- orthorhombic CdHg2SSe2 (100) [Cmc2_1], film 19.2 angstroms in thickness: HISS (remark: doubtful: it includes the strain energy of another functional's geometry) surface energy 0.19 J/m2
- YSc3C2S2 [P3m1], neutral Sc vacancy (site 3 of 3), 32-atom cell, from the pure elements: r2SCAN+SOC (remark: doubtful: it includes the strain energy of another functional's geometry) defect formation energy 7.55 eV
- trigonal CaAg2S2 [P-3m1]: DFT-HSE06 calculated band gap 1.84 eV
- hexagonal Mg3Y3AuCu2 (10-10) [P-62m], film 12.8 angstroms in thickness: PET-OMAD-S (machine-learned potential) surface energy 1.09 J/m2
- orthorhombic Cs2K2Ta3BiO12 [Fmmm]: BLYP (remark: doubtful: it includes the strain energy of another functional's geometry) energy of formation -2.32 eV/atom
- monoclinic HfTiV3Mo2 [C2/m]: DFT-HSE06 density of states within about 0.4 eV of the Fermi level 0.871 states/eV per atom
- monoclinic In2AlP3 [Pm], P(i)^0, pure-element reservoirs, 24-atom supercell: DFT-PBEsol (remark: doubtful) defect formation energy 2.71 eV
- RbSnCl3 [P21/m], (100) surface, 5.5 Å film: PBEsol+D3 (remark: doubtful: it includes the strain energy of another functional's geometry) surface energy 0.26 J/m2